hexagonal gallium(III) nitride, cadmium–sulfur complex (CdGa–SN), charge +1, spin 1/2, about C1 symmetry, nucleus: Ga with 4 N at 1.93 to 1.95 Å, 1.95 Å from the atom with the most spin, the higher in isotropic coupling's size of 2 such
functional: PBEsol on HSE06 geometries
nuclear quadrupole coupling constant (NQCC) of gallium-69: 6.02 MHz
site spin magnetisation (Voronoi-cell integration): -0.001 electrons

amorphous ternary oxide containing indium and gallium in a mole ratio of 1 to 5, H that isn't a hydroxyl's at an O vacancy holding one H (charge 0; with one electron trapped on metals)
functional: HSE06 on r²SCAN geometries
remark: not checked against measurements; a learned potential made the glass; such forms are almost never the stable ones; some sites may ionize in a larger cell; some sites aren't minima in HSE06; some sites have a separate and much higher structure than the next lower charge's
⟨a_iso(¹H)⟩ over 25 sites: 42 MHz
minimum isotropic ¹H hyperfine coupling constant over 25 sites: 2.0 MHz
¹H Fermi contact hyperfine coupling (highest of 25 sites): 261 MHz
¹H isotropic HFCC std. dev. (1σ, 25 sites): 61 MHz
⟨A_iso⟩ for ¹H over the 6 sites bonded to 1 Ga: 39 MHz
⟨A_iso⟩ for ¹H over the 9 sites bonded to 2 Ga: 25 MHz

HZO (HfZrO4) in Pc, no. 7, silicon–tantalum complex (SiHf–TaHf), polar orthorhombic phase, Hf and Zr in alternate (001) planes, charge +1, atom: Si with 4 O at 1.65 to 1.70 Å, part of the defect
functional: r2SCAN
ground-state Bader charge of Si: 3.16 e

the reaction Pt(CH3)3(Cp)* + O* → Pt(CH2)(CH3)2(Cp)* + OH* on Pt(111)
functional: optB88-vdW//rev-vdW-DF2
remark: the same calculation in rev-vdW-DF2 missed its lab check
E_a relative to separately adsorbed reactants: 1.22 eV

amorphous In-Ga-Zn-O (In:Ga:Zn = 3:2:1), O atom (bonded to 1 In and 2 Ga; 3.71 Å from the defect) at interstitial H (charge -1; as H on metal; nearest metals Zn at 1.7 Å, In at 1.8 Å, In at 2.6 Å, In at 3.3 Å and Ga at 3.7 Å)
functional: HSE06 on r²SCAN geometries
remark: such values missed their lab check; a learned potential made the glass; usually not the lowest form at this charge
¹⁷O C_Q: 4.82 MHz

clean Cu2O(111) surface, C atom (in C4H10Al; bonded to 2 H, C and Al; one of 2 alike) of reacted AlEt3 (split into C4H10Al (on Cu and O) and C2H5O (with O from the slab, with no bond to the surface)), coverage = 0.81/nm2
functional: HSE06 ΔSCF on r²SCAN+rVV10 geometries
remark: not checked against measurements; another termination may be more stable; the surface is metastable, as it has a lower form; other products may be lower
core-level shift (CLS) of C 1s relative to carbon bonded to 2 H, one C and one Al in the free AlEt3 molecule: -0.24 eV

amorphous In-Ga-Zn-O (In:Ga:Zn = 1:3:6), Ga atom (bonded to 4 O; 2.89 Å from the defect) at interstitial H (charge +1; as a hydroxyl; nearest metals Ga at 2.2 Å, Zn at 2.3 Å, Zn at 2.3 Å, Zn at 2.7 Å and Zn at 2.8 Å)
functional: r2SCAN
remark: not checked against measurements; a learned potential made the glass; includes a lasting rearrangement of the glass; without the cell's charged background, about 0.2 eV higher per unit of positive charge; with the core hole its sign may differ
ΔE_B(Ga 1s, initial state) with respect to the pristine-film Ga average: 0.21 eV
Ga 1s BE shift (initial state only, same atom, defective minus pristine): 0.13 eV

gaseous Sb(SH)3, name: tris(sulfanyl)antimony
functional: binary-encounter-Bethe (BEB) theory on G0W0 levels//ωB97X-D3(BJ)
remark: this method missed its lab check
peak electron-impact TICS: 17.9 Å²